Within PET-MAD-S 1.6 (machine-learned potential), Hf2PbC MAX phase ((0001) biaxial strain, ε = +0.75%) (remark: without LO-TO splitting) is found to have a highest optical phonon frequency at Γ of 562 cm⁻¹.

Within DFT (r2SCAN), ErAlO3 [R-3c, no. 167] is found to have a lowest zone-centre optic mode frequency (negative when imaginary) of -42.98 cm⁻¹.

γ-Ge3N4 (-2% strain applied along the [001] axis) was studied in evGW0@PBEsol, where its computed direct gap Eg,dir equals 3.125 eV.

AuPd2 [Immm, no. 71] was studied in PET-OMAD-S (machine-learned potential) (remark: without LO-TO splitting), where its highest optical phonon frequency at Γ equals 182 cm⁻¹.

Within DFT (PBEsol), Ir3Co [Pm-3m, no. 221] is found to have a resistivity ρ at 300 K of 8.5 uOhm cm.

Within PBEsol+D3, Sr2AuP [R-3m, no. 166] (remark: doubtful: it relaxed to a cell whose proportions differ from the given one's by over 8%) is found to have a lowest zone-centre optic mode frequency (negative when imaginary) of 73.24 cm⁻¹.

Within DFT (r2SCAN), Rb2Au2HfS4 [C222, no. 21] (constrained to the Rb2Ag2HfS4 lattice) (remark: without LO-TO splitting) is found to have a highest optical phonon frequency at Γ of 357 cm⁻¹.

Within DFT (PBEsol), MoRuSi [I4mm, no. 107] is found to have a direction-averaged ρλ of 10.09 10⁻¹⁶ Ω m², a product of resistivity and electron mean free path in the ab plane of 8.535 10⁻¹⁶ Ω m², a ρλ figure of merit for c-axis transport of 15.86 10⁻¹⁶ Ω m², a Poisson's ratio (Hill) of 0.301, a polycrystalline P-wave velocity of 6.914 km s⁻¹ and a S-wave velocity of the polycrystalline material of 3.688 km s⁻¹.

Within WC, CaPtTe [I4_1md, no. 109] is found to have a D(E) averaged from about 0.2 eV below to about 0.2 eV above EF of 0.335 states/eV per atom.

Within WC, TaZr2 [I4/mmm, no. 139] is found to have a D(E) averaged from about 0.2 eV below to about 0.2 eV above EF of 1.576 states/eV per atom.

Within DFT (PBEsol), Ti2Mo2Ru [I4/mmm, no. 139] is found to have a bulk elastic modulus of 222 GPa.

Within DFT (r2SCAN), La2Rh [R-3m, no. 166] is found to have an average volume per atom of 32.1 Å^3/atom.